First-principles data

non-crystalline SiO2 carrying 4.1 Si-CH3 terminations per nm² of surface, C atom (in a molecule with no bond to the surface; bonded to 3 H and O) of intact adsorbed Hf(MeCp)2Me(OMe), adsorbate coverage of 0.69 per nm² by PBEsol ΔSCF on r²SCAN+rVV10 geometries (remark: not checked against measurements; one small patch, and a learned potential made the glass) -> core-level C 1s binding-energy shift (relative to C bonded to 3 H and O in gaseous Hf(MeCp)2Me(OMe)) -0.85 eV